First-principles data

r2SCAN meta-GGA predicts that tetradymite Bi2Te2S (R-3m) has a formation energy of -0.33 eV/atom.
r²SCAN+rVV10 gives monoclinic BaCuTe₂ (P2₁/c) a cell volume per atom of 29.4 Å³ per atom.
r2SCAN meta-GGA predicts that the (101̄0) surface of hexagonal Y₃InN₂ (P6₃/mmc) (remark: on (10−10), next to In and Y) has a r2SCAN energy of H₂ fragments coadsorbed on neighboring sites of -0.90 eV.
HSE06 hybrid DFT predicts that LiInGeO4 (Pnma) has a theoretical energy band gap of 4.26 eV.